We ran r²SCAN on TiGeO4 (#14) (temp. 300 K) and found that its median mean free path of heat carriers is 4.6 nm and its median relaxation time of heat-carrying phonons is 1.2 ps.
When Ti2O(PO4)2 (#2) (temp. 600 K) is calculated with r²SCAN, the median mean free path of heat carriers is 5.0 nm, the median group velocity of heat-carrying phonons is 2.7 km s⁻¹ and the median relaxation time of heat-carrying phonons is 1.8 ps.
When cobalt pyrophosphate (#14) (temp. 300 K) is calculated with r2SCAN+U, the median mean free path of heat carriers is 3.6 nm and the median relaxation time of heat-carrying phonons is 1.2 ps.
When Ba2LaRuO6 (#148) (temp. 300 K) is calculated with r²SCAN, the median mean free path of heat carriers is 1.9 nm, the median group velocity of heat-carrying phonons is 1.9 km s⁻¹ and the median relaxation time of heat-carrying phonons is 1.1 ps.
When strontium hypophosphite (#15) (temp. 300 K) is calculated with r2SCAN+rVV10, the median mean free path of heat carriers is 18 nm.
When CaVP4O12 (#15) (temp. 300 K) is calculated with r2SCAN+U, the median mean free path of heat carriers is 13 nm, the median group velocity of heat-carrying phonons is 2.4 km s⁻¹ and the median relaxation time of heat-carrying phonons is 4.8 ps.
When vanadium(IV) sulfate (#12) (temp. 300 K) is calculated with r2SCAN+U+rVV10, the median mean free path of heat carriers is 8.5 nm and the median relaxation time of heat-carrying phonons is 2.4 ps.
We ran r²SCAN on copper(I) sulfate (#15) (temp. 300 K) and found that its median mean free path of heat carriers is 4.1 nm and its median relaxation time of heat-carrying phonons is 2.4 ps.
When MgSO4·H2O (C2/c) (at 300 K) is calculated with r²SCAN, the median mean free path of heat carriers is 16 nm and the median relaxation time of heat-carrying phonons is 5.3 ps.
When dysprosium oxide (#206) (temp. 600 K) is calculated with r²SCAN, the median mean free path of heat carriers is 68 nm, the median group velocity of heat-carrying phonons is 2.6 km s⁻¹ and the median relaxation time of heat-carrying phonons is 22 ps.
When SrCrSi4O10 (#130) (temp. 300 K) is calculated with r2SCAN+U, the median mean free path of heat carriers is 2.2 nm and the median relaxation time of heat-carrying phonons is 1.0 ps.
When chromium carbodiimide (#167) (temp. 600 K) is calculated with r²SCAN, the median mean free path of heat carriers is 31 nm and the median relaxation time of heat-carrying phonons is 7.4 ps.
When lutetium niobate (#12) (temp. 600 K) is calculated with r²SCAN, the median mean free path of heat carriers is 4.0 nm, the median group velocity of heat-carrying phonons is 2.8 km s⁻¹ and the median relaxation time of heat-carrying phonons is 1.3 ps.
When lithium carbide (#71) (temp. 300 K) is calculated with r²SCAN, the median mean free path of heat carriers is 11 nm and the median relaxation time of heat-carrying phonons is 2.0 ps.